DFT results

1. Ba3TiTe5 [Imm2]: r2SCAN+rVV10 density 6.05 g/cm³, energy above competing phases 43 meV/atom, cohesive energy 4.32 eV/atom
2. TlSe-type thallium indium sulfide: r2SCAN+rVV10 density 6.29 g/cm³, energy above competing phases 30 meV/atom, cohesive energy 3.47 eV/atom
3. KGaAl2SnP4 [P3m1]: r2SCAN+rVV10 bulk modulus 57 GPa
4. monoclinic tungstic oxide [P21/c], (101) surface: r2SCAN meta-GGA (remark: perhaps lowered by a distortion) surface energy 1.5 J/m2
5. NiAs-type PtSn: r2SCAN meta-GGA theoretical band gap 0.0 eV [experimental value: band gap 0 eV (B8_1, a metal, no gap)]
6. Cs5GeSbAs2 [Pnma]: HSE06 hybrid DFT volume 45 Å³/atom
7. Ba4Bi3SiO12 [R-3]: r2SCAN meta-GGA formation energy -2.2 eV/atom
8. Sc4Ga4Ti7GeNb4Sb4O48 [Cm], gap: HSE06, wavelength: 193, period: 100, width: 30, height: 150: an index that was given by hand (remark: with an index that was given by hand) wire-grid transmittance at 193 nm 28 %, film's refractive index n at 193 nm 2.21, film's extinction coefficient k at 193 nm 1.17
9. Sc3ZrRh4SbTe3 [P-42m]: r2SCAN+rVV10 density 7.71 g/cm³, energy above competing phases 10 meV/atom, cohesive energy 5.49 eV/atom
10. Ge5S18 [P2]: r2SCAN+rVV10 lowest optical vibration at Γ 33 cm⁻¹, highest vibration at Γ, with the longitudinal shift 485 cm⁻¹, largest principal static permittivity 7.5
11. calcium metaborate (CaB2O4) [Pbcn], temperature: 300: r2SCAN meta-GGA lattice thermal conductivity along c at 300 K by the Boltzmann equation in r2SCAN 2.12 W/(m K)
12. Cu6TiWTe8 [F-43m]: r2SCAN meta-GGA shear modulus 22 GPa, Young's modulus 55 GPa